gas-phase dissociative ionization e⁻ + allyl → C2H3 + CH2⁺ + 2 e⁻, parent molecule: allyl radical; ωB97M-V//ωB97X-D3(BJ) (remark: not checked against measurements); Eth (thermochemical, 0 K): 15.62 eV
a-In–Ga–Zn–O with cation ratio In:Ga:Zn = 1:3:6, O atom (bonded to 1 In and 3 Zn; 3.68 Å from the defect) at an O vacancy holding one H (charge -1; as H on metal; the missing O was bonded to 1 In, 1 Ga and 2 Zn; nearest metals Ga at 1.9 Å, Zn at 2.0 Å, Zn at 2.3 Å, In at 2.9 Å and Zn at 3.5 Å); r²SCAN (remark: such values missed their lab check; a learned potential made the glass; it may ionize in a larger cell; metals trap two of the electrons, and in HSE06 such forms are almost never as stable as charge +1); ¹⁷O QCC (C_Q): -2.52 MHz; ηQ: 0.55
elementary step SiCl2* → SiCl* + Cl* on NiSi(111) (Ni/Si termination, Si precoverage 13.0 nm⁻²), periodic surface cell of 1.16 square nanometres; rev-vdW-DF2 (remark: this method missed its lab check on clean surfaces' barriers); reaction barrier measured from the adsorbed reactant: 0.59 eV; reverse activation barrier from the separately adsorbed products: 0.80 eV; apparent activation barrier, referenced to the gas-phase reactant: -1.50 eV; change in transition-state energy from the clean surface, with both energies relative to the gas: 0.54 eV
zeta-Fe2N-type vanadium hemicarbide; optB88-vdW//rev-vdW-DF2 (remark: not checked against measurements); harmonic ΔG of formation at 200 °C: -0.494 eV per atom; harmonic ΔG of formation at 300 °C: -0.488 eV per atom; harmonic ΔG of formation at 400 °C: -0.482 eV per atom
H-passivated Si(001)-(2×1) with one C atom immediately below the reaction site, reaction Ge2H6(g) + H* → GeH3* + GeH4(g) (exchange with a surface group; the molecule's Ge atom gives one of its own H atoms to the leaving group, and takes the surface's) at a surface Si atom, 2.36 nm² simulation cell; r²SCAN+rVV10; zero-point vibrational energy (ZPVE) correction to the barrier height, measured from the adsorbed state: -0.09 eV; ΔE_ZPE of the TS with respect to the separated reactants: -0.07 eV; ΔZPE_ads before reaction: 0.03 eV; zero-point energy correction to the reaction energy from the separated reactants to the separated products: -0.02 eV
amorphous oxide of In and Ga in the atomic ratio 1:2, Ga atom (bonded to 5 O; 3.72 Å from the defect) at interstitial H (charge -1; as H on metal; nearest metals Ga at 1.5 Å, Ga at 2.2 Å, Ga at 2.8 Å, Ga at 3.1 Å and Ga at 3.7 Å); r²SCAN (remark: not checked against measurements; a learned potential made the glass; usually not the lowest form at this charge; includes a lasting rearrangement of the glass; without the cell's charged background, about 0.2 eV higher per unit of positive charge; with the core hole its sign may differ); initial-state Ga 1s core-level binding energy shift relative to the Ga average in the defect-free film: -0.41 eV; initial-state contribution to the Ga 1s binding energy shift, referenced to the same atom with no defect present: -0.02 eV
amorphous Si3N4 with 4.3 NH2 and 4.3 NH per nm², RuO4 adsorbed on a full inhibitor layer of benzotriazole (bound by benzotriazole + NH2* → C6H4N3* + NH3; 3.4 per nm²), 1.16 nm² cell; rev-vdW-DF2//r²SCAN+rVV10 (remark: not checked against measurements; one patch of a glass that a learned potential made; the slab has a lower form); adsorption energy of the intact molecule, negative when bound: -0.52 eV
the gas-phase dissociative electron attachment e⁻ + MoO2EtCl → MoO2Cl + C2H5⁻; r²SCAN-D4//ωB97X-D3(BJ) (remark: not checked against measurements); Eth (thermochemical, 0 K): 3.21 eV